DFT results

compound  space group  method  volume [Å³ per atom]
Pt2VSi3  No. 26  r2SCAN  14.3
Ge3SeTe2  C2/m  PBEsol  24.2